Calculated properties

crystal & symmetry & case & theory & vacuum work function [eV] \\
\hline
CaSn$_{3}$ & #221 & (211) face & r2SCAN+rVV10 & 3.70 \\
BaAu$_{2}$ & #191 & (10$\bar{1}$1) face & DFT-PBE & 2.98 \\
Ca5Au3 & I4/mcm & (112) surface & DFT-PBE & 2.75 \\
NaCl-type vanadium monohydride & - & (331) face & DFT-r2SCAN & 4.13 \\
Li$_{2}$Ac$_{3}$Rh$_{7}$ & #166 & (01$\bar{1}$8) face & DFT-r2SCAN & 3.04 \\
BaPd & P63/mmc & (10-12) surface & DFT-PBE & 2.43 \\
BaInSiH & #166 & (0001) face & r2SCAN+rVV10 & 2.56 \\
Ce2Os & I4/mmm & (103) surface & DFT-PBE & 2.58 \\
La$_{2}$ThTe$_{3}$ & #139 & (001) face & r2SCAN+rVV10 & 3.13 \\
YSc$_{4}$CO$_{4}$ & #87 & (001) face & DFT-r2SCAN & 2.68 \\
half-Heusler ZrPdBi & - & (100) face & r2SCAN+rVV10 & 4.00 \\
Ba$_{2}$PtAg & #31 & (010) face & DFT-r2SCAN & 1.93 \\
LaNi$_{2}$Si$_{2}$ & #139 & (112) face, spin-restricted & r2SCAN+rVV10 & 3.90 \\
HfV$_{2}$ & #141 & (103) face & DFT-r2SCAN & 3.69 \\
LuIrSi & #62 & (001) face & DFT-r2SCAN & 2.89 \\
LiLa2CCl2 & P-3m1 & (0001) surface & DFT-r2SCAN & 1.67 \\
PdAg$_{10}$Sb & #12 & (001) face & DFT-PBEsol & 4.49 \\
CeRh & #221 & (110) face & DFT-PBE & 2.82 \\
Yb3PtN & Pm-3m & (110) surface & r2SCAN+rVV10 & 2.91 \\
SrRuIr$_{2}$B$_{2}$ & #65 & (010) face & DFT-r2SCAN & 2.59 \\
BaRh$_{2}$B$_{2}$ & #139 & (001) face & r2SCAN+rVV10 & 2.22 \\
NiH & Fm-3m & (100) surface, no spin & DFT-r2SCAN & 4.82 \\
ZrIr$_{5}$AuAl$_{3}$ & #123 & (001) face & DFT-r2SCAN & 4.58 \\
La$_{2}$C$_{2}$Te & #63 & (010) face & r2SCAN+rVV10 & 3.23 \\